First-principles data

compound	system	functional	closest Re···Re contact within the cluster [Å]	minimum distance to surface Mo atoms [Å]	Bader net charge on the supported cluster (positive = electron-deficient) [e]	cluster net spin magnetic moment from Hirshfeld analysis [μ_B]	E_adh (vs. isolated cluster at its as-adsorbed geometry, positive if bound) [eV]
rhenium cluster containing 3 atoms, supported on molybdenum(110)	lowest flat-lying form	r²SCAN+rVV10	2.53	2.37	-1.26	0.0	15.44